First-principles data

carborundum (space group P63mc, no. 186), Si_C at a 90° C-core Shockley partial on the (0001) basal plane, 4H polytype, Burgers vector 1/3⟨1-100⟩, line along ⟨11-20⟩, glide plane (0001), core structure: glide set, with the single-period reconstruction, one defect per 12.3 Å of line / DFT-r2SCAN (remark: this method missed its lab check in Si; the clean core has a lower form, which was corrected for) / segregation energy to the dislocation with E_F at VBM + 0.51 eV, sign chosen so that positive means attraction: 2.52 eV / segregation energy to the dislocation with E_F at VBM + 2.07 eV, sign chosen so that positive means attraction: 3.01 eV